Task: estimate the DFT-r2SCAN result for the perfect screw dislocation in GaAs (space group F-43m) (Burgers vector 1/2⟨110⟩, line along ⟨110⟩, core structure: glide set, reconstructed with a double period, dipole array with cores 20 Å apart) (remark: the same calculation in HSE06 missed its lab check).
Answer: E_HOMO − E_VBM(bulk), with bulk Eg = 0.96 eV 0.14 eV and lowest unoccupied state above the bulk valence band maximum, for a bulk band gap of 0.96 eV 0.79 eV